Calculated properties

1. intermediate of the gas-phase protolysis Rh(hfac)(CO)2 + N2H4 → Rh(NH2NH)(CO)2 + Hhfac, singlet, whose only reacting bonds are the old H-N and the new Rh-N; Hhfac: hexafluoroacetylacetone (enol), hfac: hexafluoroacetylacetonate: ωB97X-D3(BJ) H-O distance (bond that the reaction forms) 1.58 Å, H-O Mayer bond order (bond that the reaction forms) 0.20